Q: What does rev-vdW-DF2 give for tailed-C7 adsorbed on Ir(111) (tailed-C7: a ring of six bare carbon atoms with a seventh on it)?
A: The d_min(C–Ir), adsorbate C to surface Ir is 1.87 angstrom and the maximum C–C bond distance in the adsorbate is 1.50 angstrom.

Task: estimate the r2SCAN+rVV10 result for Au_3/1T-HfS₂ (monolayer) (lowest form found, unreacted with the surface) (remark: this method missed its lab check; rests on an intact structure that is metastable against reacting with the surface).
Answer: energy per atom to break the cluster up completely into isolated adatoms on the surface 0.99 eV and E_detach (one atom to an isolated adatom) 1.51 eV